* XeC₂O₄F₂ (C2/m, no. 12), P = 1.5 GPa: HSE06+D3(BJ) cell volume per atom 15.9 A^3/atom
* LaInHgS₃ (Cmcm, no. 63), under uniaxial strain of +1% in the [100] direction, other dimensions fixed: GGA-PBEsol conduction-band effective mass 0.48 m_e